DFT results

ordered Sr0.5Ca0.5Zn2N2 (space group #164), temperature: 300, doping: 20 by r²SCAN → conductivity mass with 10²⁰ electrons per cm³ at 300 K 0.26 mₑ, complexity factor with 10²⁰ electrons per cm³ at 300 K 0.7, peak power factor with electrons at 300 K for 10 fs along the best axis 1.5 μW/(cm K²), conductivity mass with 10²⁰ holes per cm³ at 300 K 0.88 mₑ, complexity factor with 10²⁰ holes per cm³ at 300 K 2.0, peak power factor with holes at 300 K for 10 fs along the best axis 9.0 μW/(cm K²)